Computed values

## intermetallic La2Mg2Al15 (R-3m)
phonons alone in r²SCAN, at 300 K results
r2SCAN electron mean free path at 300 K, including any spin-orbit correction: 6.4 nm
phonon-limited electrical resistivity at 300 K (r2SCAN, including any spin-orbit correction): 23.44 μΩ·cm

## manganese iron oxide (MnFeO3) (Ibca)
r²SCAN+U results
remark: the magnetic order is undecided
maximum local magnetic moment: 3.98 μ_B
saturation magnetic polarisation Js: 0.00 T
min(E_non-FM) − EFM: -71 meV per magnetic atom

## Hf3SiO8 (P-43m), (110) surface
r²SCAN+rVV10 results
surface energy σ: 2.12 J/m^2

## Hf2SnC MAX phase
r2SCAN meta-GGA results
ρ(300 K): 15.5 μΩ·cm